Computed values

Q: What does DFT (LDA) give for Ni (Fm-3m) (no spin)?
A: The energy relative to the ferromagnetic start is 39.86 meV per Ni atom.

Q: What does PBEsol+U give for Ni2SiO4 (Fd-3m) (spin polarization neglected) (remark: doubtful: it includes the strain energy of another functional's geometry)?
A: The energy relative to the ferromagnetic start is 2169 meV per Ni atom.